Computed values

Compound, Space group, Case, Method, Work function [eV], measured
ZrTaIr2Si2(100) surface, Pmn21, film thickness 7.8 Å, PW91, 4.57, -
rock-salt HfN, Fm-3m, "(001) surface, 6.8 Å film", PBEsol, 2.30, HfN (Fm-3m): work function 3.7 eV